Formula & System & Functional & Remark & Core-level O 1s binding-energy shift (relative to its element's mean in the defect-free film) [eV] \\
\hline
amorphous InGaZnO$_4$ with a low mass density of 5.24 g cm⁻³ & O atom (neighbours In at 2.07 Å (which has 4 O), In at 2.16 Å (5 O), In at 2.18 Å (6 O); 3.63 Å from the defect) at an O vacancy holding two H (charge 0; as two H on metals; the missing O was bonded to 2 Ga and 2 Zn; nearest metals Ga at 1.8 Å, Zn at 2.1 Å, Ga at 2.7 Å, Zn at 2.7 Å and Zn at 3.6 Å) & r2SCAN ΔSCF & not checked against measurements; a learned potential made the glass; includes a lasting rearrangement of the glass & -0.90 \\